1. gas-phase dissociation GeCl2(NMe3) → GeCl2 + NMe3: r²SCAN-D4//ωB97X-D3(BJ) (remark: not checked against measurements) dissociation energy at 0 K 1.17 eV
2. gas-phase dissociation ZrCpCl → ZrCp + Cl: r²SCAN-D4//ωB97X-D3(BJ) (remark: not checked against measurements; a ground state's spin is unsure) dissociation energy at 0 K 5.54 eV
3. gas-phase bond fission of CFBrI yielding CBrI + F: ωB97M-V//ωB97X-D3(BJ) (remark: not checked against measurements) dissociation energy at 0 K 4.33 eV
4. the gas-phase dissociation SiMe(NHMe) → SiMe + NHMe: CCSD(T)//ωB97X-D3(BJ) (remark: not checked against measurements) dissociation energy at 0 K 4.32 eV
5. gas-phase dissociation SiMe2(OtBu) → SiMe(OtBu) + CH3: B2GP-PLYP-D3(BJ)//ωB97X-D3(BJ) (remark: not checked against measurements) dissociation energy at 0 K 2.20 eV
6. bond scission in a free CoF₂(OH) molecule to form CoF₂ and OH: PBE0-D3(BJ)//ωB97X-D3(BJ) (remark: not checked against measurements) dissociation energy at 0 K 2.12 eV
7. gas-phase dissociation Mo(MeCp)(CO)2 → Mo(MeCp)(CO) + CO: ωB97M-V//ωB97X-D3(BJ) (remark: not checked against measurements; a ground state's spin is unsure) dissociation energy at 0 K 1.95 eV
8. gas-phase dissociation GaMe2(OtBu) → GaMe2 + OtBu: ωB97M-V//ωB97X-D3(BJ) (remark: not checked against measurements) dissociation energy at 0 K 4.11 eV
9. gas-phase dissociation BH2(NMe2) → BH(NMe2) + H: ωB97M-V//ωB97X-D3(BJ) (remark: not checked against measurements) dissociation energy at 0 K 4.58 eV
10. gas-phase dissociation SiMe(NH2)2 → SiMe(NH2) + NH2: B2GP-PLYP-D3(BJ)//ωB97X-D3(BJ) (remark: not checked against measurements) dissociation energy at 0 K 2.82 eV
11. the gas-phase dissociation GeH(NH2) → GeH + NH2: r²SCAN-D4//ωB97X-D3(BJ) (remark: not checked against measurements) dissociation energy at 0 K 3.66 eV
12. Zn(OAc) → Zn + OAc (gas phase): r²SCAN-D4//ωB97X-D3(BJ) (remark: not checked against measurements) dissociation energy at 0 K 1.97 eV
13. gas-phase bond fission of RuCl₂(CO)₄ yielding RuCl(CO)₄ + Cl: PBE0-D3(BJ)//ωB97X-D3(BJ) (remark: not checked against measurements) dissociation energy at 0 K 3.04 eV
14. the gas-phase dissociation HfCl3(acac) → HfCl3 + acac, acac: acetylacetonato: B2GP-PLYP-D3(BJ)//ωB97X-D3(BJ) (remark: not checked against measurements) dissociation energy at 0 K 5.80 eV
15. the gas-phase dissociation WO(NH2)2 → WO(NH2) + NH2: ωB97M-V//ωB97X-D3(BJ) (remark: not checked against measurements) dissociation energy at 0 K 4.66 eV
16. the gas-phase dissociation PtBr(CO) → Pt(CO) + Br: CCSD(T)//ωB97X-D3(BJ) (remark: not checked against measurements) dissociation energy at 0 K 2.48 eV
17. gas-phase bond fission of SO₂Cl₂ yielding SOCl₂ + O: B2GP-PLYP-D3(BJ)//ωB97X-D3(BJ) (remark: not checked against measurements) dissociation energy at 0 K 3.90 eV
18. gas-phase bond fission of WF₆ yielding WF₅ + F: r²SCAN-D4//ωB97X-D3(BJ) (remark: not checked against measurements) dissociation energy at 0 K 5.41 eV
19. gas-phase bond fission of FeS₂ yielding FeS + S: B2GP-PLYP-D3(BJ)//ωB97X-D3(BJ) (remark: not checked against measurements; a ground state's spin is unsure) dissociation energy at 0 K 2.81 eV
20. the gas-phase dissociation GeHI → GeI + H: r²SCAN-D4//ωB97X-D3(BJ) (remark: not checked against measurements) dissociation energy at 0 K 2.67 eV
21. bond scission in a free ZnCl₂(C₂H₄) molecule to form ZnCl₂ and C₂H₄: r²SCAN-D4//ωB97X-D3(BJ) (remark: not checked against measurements) dissociation energy at 0 K 0.37 eV
22. bond scission in a free Zr(NH₂)₂ molecule to form Zr(NH₂) and NH₂: B2GP-PLYP-D3(BJ)//ωB97X-D3(BJ) (remark: not checked against measurements; a ground state's spin is unsure; spin-contaminated) dissociation energy at 0 K 4.27 eV
23. gas-phase dissociation GaCl2(SMe) → GaCl(SMe) + Cl: B2GP-PLYP-D3(BJ)//ωB97X-D3(BJ) (remark: not checked against measurements) dissociation energy at 0 K 4.20 eV
24. the gas-phase dissociation TiHCl2 → TiHCl + Cl: r²SCAN-D4//ωB97X-D3(BJ) (remark: not checked against measurements) dissociation energy at 0 K 4.80 eV
25. gas-phase dissociation MeSO3H → CH3SO2 + OH, parent molecule: methanesulfonic acid: r²SCAN-D4//ωB97X-D3(BJ) (remark: not checked against measurements) dissociation energy at 0 K 3.53 eV
26. gas-phase bond fission of SiH₂I₂ yielding SiH₂I + I: PBE0-D3(BJ)//ωB97X-D3(BJ) (remark: not checked against measurements) dissociation energy at 0 K 3.04 eV
27. gas-phase dissociation Ir(CNMe) → Ir + CNMe, CNMe: methyl isocyanide: ωB97M-V//ωB97X-D3(BJ) (remark: not checked against measurements) dissociation energy at 0 K 2.52 eV
28. gas-phase bond fission of OsF₃ yielding OsF₂ + F: ωB97M-V//ωB97X-D3(BJ) (remark: not checked against measurements) dissociation energy at 0 K 3.80 eV
29. the gas-phase dissociation SnCl(NMe2)2 → Sn(NMe2)2 + Cl: r²SCAN-D4//ωB97X-D3(BJ) (remark: not checked against measurements) dissociation energy at 0 K 2.55 eV
30. the gas-phase dissociation HtBu-amd → tBu-amd + H, parent molecule: N,N'-di-tert-butylacetamidine: ωB97M-V//ωB97X-D3(BJ) (remark: not checked against measurements) dissociation energy at 0 K 4.18 eV
31. the gas-phase dissociation ZrH2 → ZrH + H: r²SCAN-D4//ωB97X-D3(BJ) (remark: not checked against measurements; a ground state's spin is unsure) dissociation energy at 0 K 2.87 eV
32. gas-phase dissociation TaMeCl3 → TaCl3 + CH3: PBE0-D3(BJ)//ωB97X-D3(BJ) (remark: not checked against measurements; a ground state's spin is unsure) dissociation energy at 0 K 2.87 eV